Calculated properties

When RhCo2 in P-6m2 (-1% uniaxial strain along [0001]) is calculated with GGA-PBE, the mean transverse strain is 0.234 %.
When CdZnSeTe in P3m1 (+0.8% uniaxial strain along [11-20]) is calculated with GGA-PBEsol, the mean transverse strain is -0.270 %.
We ran GGA-PBEsol on Pb2TiSnO6 in P4mm (-0.5% uniaxial strain along [001]) and found that its mean transverse strain is 0.150 %.
We ran GGA-PBEsol on Sc₂PCl₃ in P4/mmm, tetragonal (uniaxial [110] strain of -1.5%) and found that its mean transverse strain is 0.343 %.
When AlInMgO₄ in R3m, rhombohedral (uniaxial [0001] strain of +1.5%) is calculated with GGA-PBEsol, the mean transverse strain is -0.435 %.
When ZnSiO₃ in R32, rhombohedral (uniaxial [0001] strain of -1%) is calculated with GGA-PBEsol, the mean transverse strain is 0.206 %.
We ran GGA-PBE on rhombohedral TiBaO₃ (uniaxial [0001] strain of -1%) and found that its mean transverse strain is 0.092 %.
We ran GGA-PBE on ordered Ge₀.₁₂₅Si₀.₈₇₅C in P3m1, trigonal (uniaxial [0001] strain of -1.5%) and found that its mean transverse strain is 0.142 %.
When Ti₂BaSb₂S in P4/mmm, tetragonal (uniaxial [001] strain of +0.8%) is calculated with GGA-PBEsol, the mean transverse strain is -0.155 %.
When Mo₄HfZrN₆ in P3̄m1, trigonal (uniaxial [0001] strain of -2%) is calculated with GGA-PBEsol, the mean transverse strain is 0.604 %.
When CuAu-ordered In₀.₅Ga₀.₅P in P4̄m2, tetragonal (uniaxial [110] strain of +1.5%) is calculated with GGA-PBEsol, the mean transverse strain is -0.490 %.
When layered hexagonal ScN (uniaxial [0001] strain of -2%) is calculated with GGA-PBEsol, the mean transverse strain is 0.449 %.
We ran GGA-PBEsol on In₂Pt₃ in P6₃/mmc, hexagonal (uniaxial [0001] strain of -0.75%) and found that its mean transverse strain is 0.134 %.
We ran DFT-LDA on B2TaNbO8 in I-4m2 (+2% uniaxial strain along [110]) and found that its mean transverse strain is -0.631 %.
When ordered In₀.₅Ga₀.₅Se in R3m, rhombohedral (uniaxial [112̄0] strain of +2.4%) is calculated with PBE+D3(BJ), the mean transverse strain is -0.649 %.
When tetragonal LiBO₂ (uniaxial [001] strain of -0.5%) is calculated with GGA-PBEsol, the mean transverse strain is 0.174 %.
When AlTa₃ZrC₅ in R3m, rhombohedral (uniaxial [0001] strain of -0.75%) is calculated with DFT-LDA, the mean transverse strain is 0.167 %.
When MoWSe₂Te₂ in P3m1, trigonal (uniaxial [11̄00] strain of +0.8%) is calculated with rev-vdW-DF2, the mean transverse strain is -0.164 %.
We ran GGA-PBEsol on CsErSe4 in P4/nbm (-1.6% uniaxial strain along [001]) (remark: not the ground state) and found that its mean transverse strain is 0.298 %.
When rhombohedral CrBr₃ (uniaxial [11̄00] strain of -1.5%) is calculated with rev-vdW-DF2, the mean transverse strain is 0.331 %.
When Bi₂NiCoIn₂ in R3m, rhombohedral (uniaxial [0001] strain of +2.25%) is calculated with GGA-PBEsol, the mean transverse strain is -0.866 %.
We ran GGA-PBEsol on Mn4Te3Se in R-3m (+1.5% uniaxial strain along [0001]) and found that its mean transverse strain is -0.483 %.
When PaNa₃F₈ in I4/mmm, tetragonal (uniaxial [001] strain of -1.2%) is calculated with r²SCAN, the mean transverse strain is 0.228 %.
We ran GGA-PBE on Al₃Ni in R3̄m, rhombohedral (uniaxial [0001] strain of +1.5%) and found that its mean transverse strain is -0.543 %.
When AlGaInSb₃ in P3m1, trigonal (uniaxial [112̄0] strain of +1.2%) is calculated with GGA-PBEsol, the mean transverse strain is -0.359 %.
We ran GGA-PBEsol on Cu2InGaSe4 in I-4 (+4.5% uniaxial strain along [001]) and found that its mean transverse strain is -1.704 %.
When Hf₄Co₄Si₇ in I4/mmm, tetragonal (uniaxial [001] strain of +1%) is calculated with GGA-PBEsol, the mean transverse strain is -0.189 %.
When ZnCa₄O₅ in I4/mmm, tetragonal (uniaxial [001] strain of -0.8%) is calculated with GGA-PBE, the mean transverse strain is 0.210 %.
When GaCuSSe in P3m1, trigonal (uniaxial [0001] strain of +0.75%) is calculated with GGA-PBEsol, the mean transverse strain is -0.234 %.
When dolomite-type BaB₂TiO₆ in R3̄, rhombohedral (uniaxial [0001] strain of +3%) is calculated with GGA-PBEsol, the mean transverse strain is -0.610 %.
We ran GGA-PBEsol on MoN in P6₃/mmc, hexagonal (uniaxial [0001] strain of +0.8%) and found that its mean transverse strain is -0.188 %.
We ran GGA-PBE on ordered Hf₀.₂₅Zr₀.₇₅O₂ in P4̄m2, tetragonal (uniaxial [001] strain of -0.8%) and found that its mean transverse strain is 0.078 %.